Zr2GaS4 in P2/m by DFT (PBEsol) -> mean distance from the Ga site to its 10 nearest neighbours 3.194 Å